A neutral As vacancy (site 4 of 5) in monoclinic Ga3Al3NAs5 in Pm, No. 6 (24-atom cell) was studied in HSE06, where its electronic density of states near the Fermi level (within about 0.4 eV) equals 0.088 states/eV per atom.
cubic Y2Pd6B in Fm-3m, No. 225 was studied in r²SCAN-L, where its electronic density of states near the Fermi level (within about 0.4 eV) equals 0.410 states/eV per atom.
Within r2SCAN, a tetragonal Sr4Sb2O(100) slab in I4mm, No. 107 (12.3 Å film) is found to have a mean NN distance of 2.800 Å, a film thickness (nucleus to nucleus) of 10.57 Å and a shortest nearest-neighbor distance of 2.468 Å.
monoclinic Co2AlSi2 in C2/m, No. 12 was studied in r2SCAN, where its cell parameter a equals 6.740 Å, its lattice parameter b equals 3.891 Å, its unit cell dimension c equals 4.585 Å, its ρ_calc equals 5.552 g/cm^3, its mean NN distance equals 2.271 Å and its average distance from Si to its 11 nearest neighbors equals 2.545 Å.
Within HSE06, Si substituting for Ga in GaAl3Sb4 in P3m1 (1 in 4) is found to have a computed largest energy gap near the Fermi level of 0.503 eV and a computed occupied-unoccupied gap of 0.000 eV.
Bi replacing Te (site 2 of 2) in monoclinic LaY2In3Te6 in C2/m, No. 12 (1 in 18) was studied in WC (remark: doubtful: it includes the strain energy of another functional's geometry), where its substitutional energy equals 1.43 eV.
Neutral Ga on the Pd site in trigonal Y2Pt3PdGa2 in P3m1, No. 156 (32-atom cell, from the pure elements) was studied in PBEsol, where its E_f equals 0.47 eV.
an orthorhombic CdHg3ZnTe5(100) slab in Imm2, No. 44 (6.8 Å film) was studied in HLE16, where its E_vac − E_CBM equals 5.00 eV.
Sn replacing Al (site 1 of 6) in trigonal RhCu3Al6 in P3m1, No. 156 (1 in 18) was studied in optB88-vdW, where its electronic density of states near the Fermi level (within about 0.4 eV) equals 0.219 states/eV per atom.
an orthorhombic Mg3Au2Zn2(100) slab in Cmmm, No. 65 (10.1 Å film) was studied in r²SCAN+SOC (remark: doubtful), where its electronic density of states near the Fermi level (within about 0.2 eV) equals 0.320 states/eV per atom.
Within rev-vdW-DF2, CsCl-type RuAl is found to have an electronic density of states near the Fermi level (within about 0.4 eV) of 0.767 states/eV per atom.
Within LDA, tetragonal MnSe in P4/nmm, No. 129 is found to have a maximum local spin moment of 4.257 μ_B.